IrSc3C4 (Immm); DFT-r2SCAN; width of the transparency window above the lowest plasmon: 0.00 eV; hyperbolic bandwidth: 0.49 eV; C*: 3; CIELAB L*: 70; colour coordinate a*: -3; CIE 1976 colour parameter b*: -2